1. WMn (Pm-3m): DFT-PBEsol (remark: doubtful: it includes the strain energy of another functional's geometry) energy relative to the Cmmm structure -15.49 meV/atom
2. ordered Mg0.75Zn0.25O (Pm-3m): MACE-MPA-0 (machine-learned potential) energy relative to the Cmmm structure -2.23 meV/atom
3. CoAg (Pm-3m): MACE-MPA-0 (machine-learned potential) energy relative to the Cmmm structure 82.68 meV/atom